{"formula": "La3Cu (1 1 0)", "sg": "P4/mmm", "case": "12.8 Å thick film", "xc": "optB88-vdW", "work function [eV]": 3.0}
{"formula": "BaPtZnIn (11-20)", "sg": "R3m", "case": "6.7 Å thick film", "xc": "r2SCAN+SOC", "work function [eV]": 2.9}
{"formula": "Zr2Sn3S3Se7", "sg": "Cm", "case": "2D slab, 2-layer", "xc": "rVV10", "remark": "doubtful", "work function [eV]": 6.1}
{"formula": "ZrTiAs (1 0 0)", "sg": "I4/mmm", "case": "5.6 Å thick film", "xc": "HSE", "work function [eV]": 3.7}